DFT (r2SCAN) predicts that an O atom (bonded to 3 In and 1 Zn; 2.99 Å from the defect) at an O vacancy holding one H (charge -1; as H on metal; the missing O was bonded to 2 In, 1 Ga and 1 Zn; nearest metals Ga at 1.8 Å, Zn at 1.9 Å, In at 2.3 Å, In at 3.5 Å and In at 3.6 Å) in amorphous InGaZnO4 (cooled at 270 K/ps) (remark: such values missed their lab check; a learned potential made the glass; metals trap two of the electrons, and in HSE06 such forms are almost never as stable as charge +1; includes a lasting rearrangement of the glass) has a C_Q(¹⁷O) of 3.65 MHz and an electric-field-gradient (EFG) asymmetry η of 0.59.